DFT results

Pt (space group Fm-3m, No. 225), H bound to a monovacancy, equilibrated vacancies, P_H2 = 1 bar, provided no compound phase forms | r2SCAN+rVV10 on rescaled r2SCAN geometries (remark: not checked against measurements; run without spin, though r2SCAN would give the crystal moments) | log10 of the equilibrium concentration of dissolved H in atoms per host atom at 100 °C: -11.6 | log10 of the equilibrium concentration of dissolved H in atoms per host atom at 400 °C: -7.6 | log10 of the equilibrium concentration of dissolved H in atoms per host atom at 800 °C: -5.6
AlTi2N (space group P6_3/mmc, No. 194), H in an interstitial position, at 1 bar H2, assuming no compound formation | r2SCAN (remark: not checked against measurements) | log10 of the equilibrium concentration of dissolved H in atoms per host atom at 100 °C: -4.2 | log10 of the equilibrium concentration of dissolved H in atoms per host atom at 400 °C: -3.9 | log10 of the equilibrium concentration of dissolved H in atoms per host atom at 800 °C: -3.7
Al3Ni2 (space group P-3m1, No. 164), H in an interstitial position, at 1 bar H2, assuming no compound formation | r2SCAN (remark: not checked against measurements) | log10 of the equilibrium concentration of dissolved H in atoms per host atom at 100 °C: -8.5 | log10 of the equilibrium concentration of dissolved H in atoms per host atom at 400 °C: -6.2 | log10 of the equilibrium concentration of dissolved H in atoms per host atom at 800 °C: -5.1
Zr (space group P6_3/mmc, No. 194), H bound to a monovacancy, equilibrated vacancies, P_H2 = 1 bar, provided no compound phase forms | r2SCAN (remark: not checked against measurements) | log10 of the equilibrium concentration of dissolved H in atoms per host atom at 100 °C: -22.5 | log10 of the equilibrium concentration of dissolved H in atoms per host atom at 400 °C: -13.6 | log10 of the equilibrium concentration of dissolved H in atoms per host atom at 800 °C: -9.5
ZrSi2 (space group Cmcm, No. 63), H in an interstitial position, at 1 bar H2, assuming no compound formation | r2SCAN (remark: not checked against measurements) | log10 of the equilibrium concentration of dissolved H in atoms per host atom at 100 °C: -16.7 | log10 of the equilibrium concentration of dissolved H in atoms per host atom at 400 °C: -10.7 | log10 of the equilibrium concentration of dissolved H in atoms per host atom at 800 °C: -7.9
PtAl2 (space group Fm-3m), interstitial H, under 1 bar of H2, if no compound forms | r2SCAN (remark: not checked against measurements) | log10 of the equilibrium concentration of dissolved H in atoms per host atom at 100 °C: -11.7 | log10 of the equilibrium concentration of dissolved H in atoms per host atom at 400 °C: -7.6 | log10 of the equilibrium concentration of dissolved H in atoms per host atom at 800 °C: -5.7
OsAl (space group Pm-3m), interstitial H, under 1 bar of H2, if no compound forms | RPBE on rescaled r2SCAN geometries (remark: not checked against measurements) | log10 of the equilibrium concentration of dissolved H in atoms per host atom at 100 °C: -13.3 | log10 of the equilibrium concentration of dissolved H in atoms per host atom at 400 °C: -8.6 | log10 of the equilibrium concentration of dissolved H in atoms per host atom at 800 °C: -6.5
Al (space group Fm-3m, No. 225), H in an interstitial position, at 1 bar H2, assuming no compound formation | RPBE on rescaled r2SCAN geometries | log10 of the equilibrium concentration of dissolved H in atoms per host atom at 100 °C: -15.6 | log10 of the equilibrium concentration of dissolved H in atoms per host atom at 400 °C: -10.0 | log10 of the equilibrium concentration of dissolved H in atoms per host atom at 800 °C: -7.3
Ti2N (space group P4_2/mnm, No. 136), H in an interstitial position, at 1 bar H2, assuming no compound formation | RPBE on rescaled r2SCAN geometries (remark: not checked against measurements; beyond the dilute limit, so only a formal value) | log10 of the equilibrium concentration of dissolved H in atoms per host atom at 100 °C: -0.1 | log10 of the equilibrium concentration of dissolved H in atoms per host atom at 400 °C: -1.7
Hf (space group P6_3/mmc, No. 194), H in an interstitial position, at 1 bar H2, assuming no compound formation | r2SCAN+rVV10 on rescaled r2SCAN geometries (remark: beyond the dilute limit, so only a formal value) | log10 of the equilibrium concentration of dissolved H in atoms per host atom at 100 °C: 2.7 | log10 of the equilibrium concentration of dissolved H in atoms per host atom at 400 °C: 0.2 | log10 of the equilibrium concentration of dissolved H in atoms per host atom at 800 °C: -1.0
Mo (space group Im-3m), H trapped at a vacancy, vacancies in equilibrium, under 1 bar of H2, if no compound forms | PBEsol on rescaled r2SCAN geometries (remark: not checked against measurements) | log10 of the equilibrium concentration of dissolved H in atoms per host atom at 100 °C: -33.9 | log10 of the equilibrium concentration of dissolved H in atoms per host atom at 400 °C: -19.7 | log10 of the equilibrium concentration of dissolved H in atoms per host atom at 800 °C: -13.0
Os (space group P63/mmc), interstitial H, under 1 bar of H2, if no compound forms | RPBE on rescaled r2SCAN geometries | log10 of the equilibrium concentration of dissolved H in atoms per host atom at 100 °C: -17.1 | log10 of the equilibrium concentration of dissolved H in atoms per host atom at 400 °C: -11.0 | log10 of the equilibrium concentration of dissolved H in atoms per host atom at 800 °C: -8.1